Computed values

## triclinic Pd4MgAs2 (space group #1), neutral As on the Mg site (As_{Mg}) (12-fold site), pure-element reservoirs, 28-atom supercell
r²SCAN results
formation energy E_f: 1.3 eV

## tetragonal AlIn3Y12 (space group #123), neutral vacant Y site (Va_{Y}) (site 1 of 5), pure-element reservoirs, 32-atom supercell
PET-OMAD-S (machine-learned potential) results
formation energy E_f: 1.3 eV

## SrY2Te4 (space group P2/m), neutral H interstitial, 28-atom cell, from the pure elements
DFT-LDA results
remark: doubtful: it includes the strain energy of another functional's geometry
formation energy E_f: 1.2 eV

## tetragonal CoCr2B2 (space group #127), neutral vacant Co site (Va_{Co}), pure-element reservoirs, 40-atom supercell
r²SCAN+rVV10 results
formation energy E_f: 2.0 eV

## tetragonal RuSc2MgC (space group #123), neutral interstitial Mg (Mg_{i}), pure-element reservoirs, 30-atom supercell
GGA-PBEsol results
formation energy E_f: 5.8 eV

## cubic AgKFr2F6 (space group #225), neutral vacant Fr site (Va_{Fr}), pure-element reservoirs, 30-atom supercell
r²SCAN results
formation energy E_f: 5.1 eV

## CaPtGe (space group P31m), neutral Ca-on-Pt antisite (next to 6 Ca and 3 Ge), 27-atom cell, from the pure elements
PET-OMat-S (machine-learned potential) results
formation energy E_f: 2.9 eV

## hexagonal Y2TeS (space group #194), neutral interstitial Te (Te_{i}), pure-element reservoirs, 32-atom supercell
r²SCAN+SOC results
remark: doubtful: it includes the strain energy of another functional's geometry
formation energy E_f: 3.7 eV

## Ca2Pt7GaSi3 (space group I-4m2), neutral Pt vacancy (site 2 of 4), 26-atom cell, from the pure elements
PET-MAD-S 1.6 (machine-learned potential) results
formation energy E_f: 2.6 eV

## triclinic Cu2MgP2O8 (space group #1), neutral vacant Cu site (Va_{Cu}) (site 2 of 2), pure-element reservoirs, 26-atom supercell
AM05 results
remark: doubtful: it includes the strain energy of another functional's geometry
formation energy E_f: 2.3 eV

## Sr2Pd4Sn3As (space group P-4m2), neutral Sn-on-Pd antisite (site 1 of 3), 30-atom cell, from the pure elements
GGA-PBEsol results
formation energy E_f: 0.8 eV

## In5Ga2AsSb6 (space group P1), neutral As-on-Ga antisite (next to 4 Sb), 28-atom cell, from the pure elements
GGA-PBEsol results
formation energy E_f: 1.3 eV

## trigonal PdScSi (space group #157), neutral interstitial Sc (Sc_{i}), pure-element reservoirs, 27-atom supercell
r²SCAN+SOC results
remark: doubtful: it includes the strain energy of another functional's geometry
formation energy E_f: 3.4 eV

## tetragonal HgPtCs2Br6 (space group #139), neutral vacant Br site (Va_{Br}) (next to 1 Hg), pure-element reservoirs, 30-atom supercell
PET-OMat-S (machine-learned potential) results
formation energy E_f: 1.5 eV

## Ca2Au8Sn (space group P-1), neutral Ca interstitial, 33-atom cell, from the pure elements
MACE-MPA-0 (machine-learned potential) results
remark: doubtful: the cell, or its vacuum, may be too small for this result
formation energy E_f: -1.2 eV

## TiPt12In3 (space group P4/mmm), neutral In vacancy (site 2 of 2), 32-atom cell, from the pure elements
r²SCAN results
formation energy E_f: 2.9 eV

## cubic CoIrSc2 (space group #225), neutral Co on the Ir site (Co_{Ir}), pure-element reservoirs, 32-atom supercell
vdW-DF-C09 results
remark: doubtful: it includes the strain energy of another functional's geometry
formation energy E_f: 1.7 eV

## monoclinic Al6P5Sb (space group #5), neutral vacant Al site (Va_{Al}) (site 3 of 3), pure-element reservoirs, 36-atom supercell
mBEEF results
remark: doubtful: it includes the strain energy of another functional's geometry
formation energy E_f: 5.4 eV

## tetragonal RuSrSi3 (space group #107), neutral Si on the Ru site (Si_{Ru}), pure-element reservoirs, 25-atom supercell
PET-OMat-S (machine-learned potential) results
formation energy E_f: 1.2 eV

## monoclinic SnPb5S3Se3 (space group #6), neutral Sn on the Pb site (Sn_{Pb}) (site 2 of 5), pure-element reservoirs, 24-atom supercell
vdW-DF3-opt2 results
remark: doubtful: it includes the strain energy of another functional's geometry
formation energy E_f: 0.3 eV

## trigonal VW3S7Te (space group #156), neutral Te on the S site (Te_{S}) (site 2 of 7), pure-element reservoirs, 36-atom supercell
rVV10 results
formation energy E_f: 1.5 eV

## tetragonal AgPd6Sb (space group #123), neutral Sb on the Ag site (Sb_{Ag}), pure-element reservoirs, 32-atom supercell
HSE results
remark: doubtful: it includes the strain energy of another functional's geometry
formation energy E_f: -2.1 eV

## monoclinic Pb2SrCs2Se4 (space group #12), neutral Se on the Pb site (Se_{Pb}), pure-element reservoirs, 27-atom supercell
r²SCAN results
formation energy E_f: 1.5 eV

## tetragonal In4Pd2Rh (space group #139), neutral Rh on the Pd site (Rh_{Pd}), pure-element reservoirs, 28-atom supercell
PET-OMat-S (machine-learned potential) results
formation energy E_f: 0.1 eV

## CsMg2Zn2As3 (space group P-4m2), neutral As vacancy (4-fold site), 32-atom cell, from the pure elements
GGA-PBEsol results
formation energy E_f: 2.2 eV

## Ti3Cr2C2N3 (space group R-3m), neutral N vacancy (next to 3 Cr and 3 Ti), 40-atom cell, from the pure elements
MACE-MPA-0 (machine-learned potential) results
formation energy E_f: 1.4 eV

## cubic CoNbGe (space group #216), neutral vacant Nb site (Va_{Nb}), pure-element reservoirs, 48-atom supercell
GGA-PBEsol results
formation energy E_f: 4.6 eV

## trigonal Zn5MgS3Te3 (space group #156), neutral vacant Te site (Va_{Te}) (site 3 of 3), pure-element reservoirs, 36-atom supercell
GGA-PBEsol results
formation energy E_f: 1.9 eV

## rhombohedral RhCdF6 (space group #148), neutral vacant Cd site (Va_{Cd}), pure-element reservoirs, 32-atom supercell
HSE results
remark: doubtful: it includes the strain energy of another functional's geometry
formation energy E_f: 6.9 eV

## triclinic Ga6NP3As2 (space group #1), neutral vacant As site (Va_{As}) (site 1 of 2), pure-element reservoirs, 24-atom supercell
vdW-DF-cx results
remark: doubtful: it includes the strain energy of another functional's geometry
formation energy E_f: 1.8 eV

## Hf2PdH2 (space group I4/mmm), neutral Pd vacancy, 25-atom cell, from the pure elements
HSE results
remark: doubtful: it includes the strain energy of another functional's geometry
formation energy E_f: 2.6 eV

## tetragonal AgV4Te8 (space group #119), neutral Ag on the Te site (Ag_{Te}) (4-fold site), pure-element reservoirs, 26-atom supercell
r²SCAN results
formation energy E_f: 1.9 eV